Calculated properties

clean copper (111) surface, ordered monolayer of the amine C18H39N (R-NH2 → RNH2*, R = octadecyl), grafting density 5.21 molecules/nm², 2 per simulation cell / optB88-vdW on rev-vdW-DF2 geometries (remark: not checked against measurements) / energy of reaction per attached molecule starting from the unfunctionalised substrate and the gas (negative if downhill) -2.60 eV
bare W(110), ordered monolayer of the alcohol C12H26O (R-OH → RO* + ½ H2, R = dodecyl), 3.54 molecules per nm², 1 per cell / rev-vdW-DF2 (remark: not checked against measurements) / energy of reaction per attached molecule starting from the unfunctionalised substrate and the gas (negative if downhill) -2.54 eV / grafting energy per unit area from the vapour onto the ungrafted surface (negative = favourable) -9.0 eV/nm² / bare-substrate work function 5.07 eV
bare Mo(110), ordered monolayer of the phosphonic acid C8H19O3P (R-PO(OH)2 → RPO3H* + ½ H2, R = octyl), 4.77 molecules per nm², 1 per cell / optB88-vdW on rev-vdW-DF2 geometries (remark: not checked against measurements) / energy of reaction per attached molecule starting from the unfunctionalised substrate and the gas (negative if downhill) -3.80 eV
bare monoclinic HfO2(-111) substrate, ordered monolayer of the sulfonic acid C8H18O3S (R-SO3H → RSO3* + H*, R = octyl, H* on a surface anion), grafting density 2.29 molecules/nm², 1 per simulation cell / optB88-vdW on rev-vdW-DF2 geometries (remark: not checked against measurements) / energy of reaction per attached molecule starting from the unfunctionalised substrate and the gas (negative if downhill) -4.10 eV
adsorbate-free α-Al2O3(0001), ordered monolayer of the sulfonic acid C18H38O3S (R-SO3H → RSO3* + H*, R = octadecyl, H* on a surface anion), grafting density 5.11 molecules/nm², 1 per simulation cell / rev-vdW-DF2 (remark: not checked against measurements) / energy of reaction per attached molecule starting from the unfunctionalised substrate and the gas (negative if downhill) -3.73 eV / grafting energy per unit area from the vapour onto the ungrafted surface (negative = favourable) -19.1 eV/nm²
clean Cu2O(111) surface, ordered monolayer of the thiol C4H10S (R-SH → RS* + H*, R = butyl, H* on a surface anion), grafting density 3.23 molecules/nm², 1 per simulation cell / optB88-vdW on rev-vdW-DF2 geometries (remark: not checked against measurements; a non-stoichiometric surface may be more stable; includes a rearrangement of the surface) / energy of reaction per attached molecule starting from the unfunctionalised substrate and the gas (negative if downhill) -2.15 eV
anatase-type TiO2 with a clean exposed (101) plane, ordered monolayer of the alcohol C4H10O (R-OH → RO* + H*, R = butyl, H* on a surface anion), grafting density 3.45 molecules/nm², 2 per simulation cell / BEEF-vdW on rev-vdW-DF2 geometries (remark: not checked against measurements; protons moved, so the layer isn't quite the equation's product) / energy of reaction per attached molecule starting from the unfunctionalised substrate and the gas (negative if downhill) -0.96 eV
hydroxylated α-quartz SiO2(0001) (9.7 geminal silanols/nm²), ordered monolayer of the silanetriol C6H7F9O3Si (O-H* + R-Si(OH)3 → O-Si(OH)2R* + H2O, R = 1H,1H,2H,2H-perfluorohexyl), grafting density 3.25 molecules/nm², 2 per simulation cell / BEEF-vdW on rev-vdW-DF2 geometries (remark: not checked against measurements; the silanes aren't cross-linked) / energy of reaction per attached molecule starting from the unfunctionalised substrate and the gas (negative if downhill) -0.61 eV
bare monoclinic WO3(001) substrate, ordered monolayer of the sulfonic acid C12H26O3S (R-SO3H → RSO3* + H*, R = dodecyl, H* on a surface anion), grafting density 3.69 molecules/nm², 2 per simulation cell / optB88-vdW on rev-vdW-DF2 geometries (remark: not checked against measurements; protons moved, so the layer isn't quite the equation's product) / energy of reaction per attached molecule starting from the unfunctionalised substrate and the gas (negative if downhill) -2.79 eV